Simulation summary

Mo (110), bare, diethylzinc adsorbed on a full inhibitor layer of butanethiol (bound by BuSH → C4H9S* + ½ H2; 5.9 per nm²), supercell area 1.54 nm², p_gas = 10 Pa by transition-state theory on r2SCAN+rVV10 (remark: not checked against measurements; with estimated vibrations) -> common logarithm of the fraction of sites occupied by the intact molecule at equilibrium at 250 °C, disregarding reactions -9.5
a-MoO3 surface (4.1 OH nm⁻²) representing the native oxide of molybdenum, bis(ethylcyclopentadienyl)ruthenium adsorbed on a full inhibitor layer of aniline (bound by aniline + OH* → C6H6N* + H2O; 2.7 per nm²), supercell area 1.46 nm², p_gas = 10 Pa by transition-state theory on optB88-vdW//r2SCAN+rVV10 (remark: not checked against measurements; one patch of a glass that a learned potential made; with estimated vibrations) -> common logarithm of the fraction of sites occupied by the intact molecule at equilibrium at 250 °C, disregarding reactions -2.9
hydroxyl-covered (-111) face of monoclinic-phase HfO2 with 2.3 singly coordinated and 2.3 bridging OH species per nm², tricarbonyl(2,3-dimethylbutadiene)ruthenium adsorbed, supercell area 1.31 nm², p_gas = 10 Pa by transition-state theory on rev-vdW-DF2//r2SCAN+rVV10 (remark: not checked against measurements) -> common logarithm of the fraction of sites occupied by the intact molecule at equilibrium at 250 °C, disregarding reactions -8.1
TiN (100), bare, (ethylcyclopentadienyl)(pyrrolyl)ruthenium adsorbed on a full inhibitor layer of bis(dimethylamino)dimethylsilane (bound by SiMe2(NMe2)2 → SiC4H12N* + C2H6N*; 1.1 per nm²), supercell area 1.78 nm², p_gas = 10 Pa by transition-state theory on optB88-vdW//r2SCAN+rVV10 (remark: not checked against measurements; its electronic state is in doubt; with estimated vibrations) -> common logarithm of the fraction of sites occupied by the intact molecule at equilibrium at 250 °C, disregarding reactions -7.1
hydroxylated wurtzite ZnO(0001), with 5.6 bridging OH per nm², tetrakis(dimethylamido)hafnium adsorbed on a full inhibitor layer of aniline (bound by aniline + OH* → C6H6N* + H2O; 4.9 per nm²), 1.44 nm² cell, gas at 10 Pa by transition-state theory on r2SCAN+rVV10 (remark: not checked against measurements; the polar slab has an unscreened field; with estimated vibrations) -> common logarithm of the fraction of sites occupied by the intact molecule at equilibrium at 250 °C, disregarding reactions -9.4
native oxide of tungsten, modeled as amorphous WO3 with 4.1 OH per nm², H2 adsorbed on a full inhibitor layer of 3-hexyne (bound by hexyne + H* → C6H11*; 2.7 per nm²), supercell area 1.46 nm², p_gas = 10 Pa by transition-state theory on optB88-vdW//r2SCAN+rVV10 (remark: r2SCAN+rVV10 missed its lab check on layers' densities and losses; one patch of a glass that a learned potential made) -> common logarithm of the fraction of sites occupied by the intact molecule at equilibrium at 250 °C, disregarding reactions -8.3
W (110), bare, H2O adsorbed on a full inhibitor layer of benzenethiol (bound by PhSH → C6H5S* + ½ H2; 2.0 per nm²), supercell area 1.48 nm², p_gas = 10 Pa by transition-state theory on rev-vdW-DF2//r2SCAN+rVV10 (remark: r2SCAN+rVV10 missed its lab check on layers' densities and losses) -> common logarithm of the fraction of sites occupied by the intact molecule at equilibrium at 250 °C, disregarding reactions -8.1
GaN(0001) fully covered by OH and H2O in a 3:1 ratio, one per top Ga site, Mo(CO)6 adsorbed, supercell area 1.05 nm², p_gas = 10 Pa by transition-state theory on ωB97M-V//r2SCAN+rVV10 (remark: not checked against measurements; the polar slab has an unscreened field; the slab has a lower form) -> common logarithm of the fraction of sites occupied by the intact molecule at equilibrium at 250 °C, disregarding reactions -9.4
(101)-oriented α-cristobalite SiO2 capped with 4.9 OCH3 per nm² of surface, HfCl4 adsorbed, supercell area 1.63 nm², p_gas = 10 Pa by transition-state theory on ωB97M-V//r2SCAN+rVV10 (remark: not checked against measurements) -> common logarithm of the fraction of sites occupied by the intact molecule at equilibrium at 250 °C, disregarding reactions -2.3
bare Ru(0001), tricarbonyl(trimethylenemethane)ruthenium adsorbed on a full inhibitor layer of (dimethylamino)dimethyl(octyl)silane (bound by SiMe2(nOct)(NMe2) → SiC12H28N* + ½ H2; 1.9 per nm²), 1.57 nm² cell, gas at 10 Pa by transition-state theory on r2SCAN+rVV10 (remark: not checked against measurements; it binds more strongly between the inhibitors; with estimated vibrations) -> common logarithm of the fraction of sites occupied by the intact molecule at equilibrium at 250 °C, disregarding reactions -4.8
Cu (111), bare, (2,4-dimethylpentadienyl)(ethylcyclopentadienyl)ruthenium adsorbed on a full inhibitor layer of acetic acid (bound by AcOH → C2H3O2* + ½ H2; 6.7 per nm²), supercell area 1.48 nm², p_gas = 10 Pa by transition-state theory on r2SCAN+rVV10 (remark: not checked against measurements; with estimated vibrations) -> common logarithm of the fraction of sites occupied by the intact molecule at equilibrium at 250 °C, disregarding reactions -11.6
amorphous Al2O3 with 7.2 OH per nm² plus the O-MoO2Br* groups left by O-H* + MoO2Br2 → O-MoO2Br* + HBr, H2 adsorbed, supercell area 1.11 nm², p_gas = 10 Pa by transition-state theory on rev-vdW-DF2//r2SCAN+rVV10 (remark: not checked against measurements; one patch of a glass that a learned potential made; the slab has a lower form) -> common logarithm of the fraction of sites occupied by the intact molecule at equilibrium at 250 °C, disregarding reactions -7.9
bare C54-TiSi2(001), H2O adsorbed on a full inhibitor layer of trimethoxy(propyl)silane (bound by Si(nPr)(OMe)3 → SiC5H13O2* + CH3O*; 1.3 per nm²), 1.57 nm² cell, gas at 10 Pa by transition-state theory on rev-vdW-DF2//r2SCAN+rVV10 (remark: r2SCAN+rVV10 missed its lab check on layers' densities and losses; the slab has a lower form) -> common logarithm of the fraction of sites occupied by the intact molecule at equilibrium at 250 °C, disregarding reactions -4.2
Rh (111), bare, tetrakis(dimethylamido)hafnium adsorbed on a full inhibitor layer of (dimethylamino)trimethylsilane (bound by SiMe3(NMe2) → SiC5H14N* + ½ H2; 2.0 per nm²), less one molecule per cell,, supercell area 0.99 nm², p_gas = 10 Pa by transition-state theory on rev-vdW-DF2//r2SCAN+rVV10 (remark: not checked against measurements; its electronic state is in doubt; r2SCAN+rVV10's magnetism here may be an artefact; with estimated vibrations) -> common logarithm of the fraction of sites occupied by the intact molecule at equilibrium at 250 °C, disregarding reactions -6.4
β-Si3N4(0001) slab carrying 6.0 OH and 6.0 NH surface groups per nm², MoCl5 adsorbed on a full inhibitor layer of bis(dimethylamino)dimethylsilane (bound by SiMe2(NMe2)2 + H* → SiC4H12N* + C2H7N; 2.0 per nm²), supercell area 1.50 nm², p_gas = 10 Pa by transition-state theory on rev-vdW-DF2//r2SCAN+rVV10 (remark: not checked against measurements; the slab has a lower form; with estimated vibrations) -> common logarithm of the fraction of sites occupied by the intact molecule at equilibrium at 400 °C, disregarding reactions -9.0
hydroxylated monoclinic ZrO2(-111) facet bearing 4.5 bridging OH groups per square nanometer, MoCl5 adsorbed on a full inhibitor layer of butanal (bound by butanal + H* → C4H9O*; 3.0 per nm²), less one molecule per cell,, supercell area 1.33 nm², p_gas = 10 Pa by transition-state theory on rev-vdW-DF2//r2SCAN+rVV10 (remark: not checked against measurements; with estimated vibrations) -> common logarithm of the fraction of sites occupied by the intact molecule at equilibrium at 400 °C, disregarding reactions -4.7
Ge(100)-2×1:H, with a single H on every dimer atom, Mo(CO)6 adsorbed, supercell area 1.28 nm², p_gas = 10 Pa by transition-state theory on optB88-vdW//r2SCAN+rVV10 (remark: not checked against measurements) -> common logarithm of the fraction of sites occupied by the intact molecule at equilibrium at 250 °C, disregarding reactions -8.3
native oxide of Co metal (wurtzite CoO(0001) model, 5.7 bridging OH groups per nm²), H2 adsorbed on a full inhibitor layer of bis(dimethylamino)dimethylsilane (bound by SiMe2(NMe2)2 + H* → SiC4H12N* + C2H7N; 2.8 per nm²), supercell area 1.40 nm², p_gas = 10 Pa by transition-state theory on optB88-vdW//r2SCAN+rVV10 (remark: r2SCAN+rVV10 missed its lab check on layers' densities and losses; this method nearly closes the oxide's gap) -> common logarithm of the fraction of sites occupied by the intact molecule at equilibrium at 250 °C, disregarding reactions -6.5
Si(100)(2×1) saturated with one NH2/H pair per dimer (all NH2 on one side of the row), bis(cyclopentadienyl)ruthenium adsorbed, supercell area 1.18 nm², p_gas = 10 Pa by transition-state theory on rev-vdW-DF2//r2SCAN+rVV10 (remark: not checked against measurements) -> common logarithm of the fraction of sites occupied by the intact molecule at equilibrium at 250 °C, disregarding reactions -7.5
Co (0001), bare, H2 adsorbed on a full inhibitor layer of acetic acid (bound by AcOH → C2H3O2* + ½ H2; 6.8 per nm²), supercell area 1.47 nm², p_gas = 10 Pa by transition-state theory on r2SCAN+rVV10 (remark: this method missed its lab check on layers' densities and losses; includes a rearrangement of the surface) -> common logarithm of the fraction of sites occupied by the intact molecule at equilibrium at 250 °C, disregarding reactions -10.9
amorphous TiO2 with 4.1 OH per nm², carrying the product of O-H* + Mo(NtBu)2(NMe2)2 → O-Mo(NtBu)2(NMe2)* + HNMe2, H2 adsorbed, 1.46 nm² cell, gas at 10 Pa by transition-state theory on optB88-vdW//r2SCAN+rVV10 (remark: not checked against measurements; one patch of a glass that a learned potential made; the precursor's own reaction is doubtful) -> common logarithm of the fraction of sites occupied by the intact molecule at equilibrium at 250 °C, disregarding reactions -8.7
bare CoSi2(111), ending in a Si-Co-Si trilayer, MoO2Cl2 adsorbed on a full inhibitor layer of aniline (bound by aniline → C6H6N* + H*; 3.6 per nm²), 1.10 nm² cell, gas at 10 Pa by transition-state theory on rev-vdW-DF2//r2SCAN+rVV10 (remark: not checked against measurements; with estimated vibrations) -> common logarithm of the fraction of sites occupied by the intact molecule at equilibrium at 400 °C, disregarding reactions -9.5
hydroxylated hexagonal La2O3(0001), with 10.0 OH per nm², bis(ethylcyclopentadienyl)ruthenium adsorbed on a full inhibitor layer of aniline (bound by aniline + OH* → C6H6N* + H2O; 3.3 per nm²), 1.20 nm² cell, gas at 10 Pa by transition-state theory on r2SCAN+rVV10 (remark: not checked against measurements; the slab has a lower form; the surface has many forms, and lower ones may exist; with estimated vibrations) -> common logarithm of the fraction of sites occupied by the intact molecule at equilibrium at 250 °C, disregarding reactions -7.6
RuO2 (110), bare, HfCl4 adsorbed, supercell area 1.18 nm², p_gas = 10 Pa by transition-state theory on rev-vdW-DF2//r2SCAN+rVV10 (remark: this method missed its lab check on desorption; its electronic state is in doubt; r2SCAN+rVV10's magnetism here may be an artefact) -> common logarithm of the fraction of sites occupied by the intact molecule at equilibrium at 250 °C, disregarding reactions 0.0